* α-Al2O3 (R-3c), oxygen divacancy (VO–VO), net magnetization 0 μB (q = 0), 1 μB (q = -1): HSE06 + one-dimensional multiphonon theory (remark: such values missed their lab check badly, and real capture can be far faster) direct MPE electron capture cross section at 300 K (initial charge 0) 8.7e-14 cm², direct MPE electron capture cross section at 150 K (initial charge 0) 1.3e-13 cm², direct MPE electron capture cross section at 450 K (initial charge 0) 6.5e-14 cm², electron trapping coefficient at 300 K via direct multiphonon emission, trap charge state 0 prior to capture 1.6e-06 cm³/s, Ea of the electron capture cross section around 300 K, defect initially in charge state 0 -0.02 eV
* monoclinic Ga2O3, complex formed by a Hf dopant on a Ga site and an O monovacancy (HfGa–VO), mean bond lengths 2.00 Å to the 6 O neighbours of the Ga site and 1.87 Å to the 3 Ga neighbours of the O site, net magnetization 1 μB at charge +2 and 0 μB at charge +1, metastable configuration of charge +2: DD-r2SCAN + one-dimensional multiphonon theory with HSE06 coupling (remark: one charge is never the lowest (negative U); the pair isn't bound at some charges; the host also self-traps holes; the repulsion is overstated; such values missed their lab check badly, and real capture can be far faster) direct multiphonon hole capture cross-section at 300 K, charge state +1 3.2e-22 cm²
* 4H-SiC, complex formed by a B dopant on a C site and a C monovacancy (BC–VC), kk configuration on C sites, total magnetic moment 0 μ_B for q = +1 and 1 μ_B for q = 0: r2SCAN + one-dimensional multiphonon theory with HSE06 coupling (remark: such values missed their lab check badly, and real capture can be far faster) direct multiphonon hole capture cross-section at 300 K, charge state 0 2.1e-18 cm²
* wurtzite GaN (P63mc), complex formed by a Li dopant on a Ga site and a F interstitial defect (Li_Ga–F_i), net magnetization 1 μB (q = -2), 0 μB (q = -3): HSE06 + one-dimensional multiphonon theory (remark: the pair isn't bound at some charges; from an extrapolated curve; other routes probably dominate; such values missed their lab check badly, and real capture can be far faster) direct multiphonon hole capture cross-section at 300 K, charge state -3 1e-19 cm², direct multiphonon hole capture cross-section at 150 K, charge state -3 3e-20 cm², direct multiphonon hole capture cross-section at 450 K, charge state -3 5.2e-19 cm², nonradiative hole capture coefficient at 300 K, direct multiphonon emission, for a centre initially in charge state -3 1e-12 cm³/s, apparent activation energy Eσ for hole capture at charge -3, from the cross-section near 300 K 0.08 eV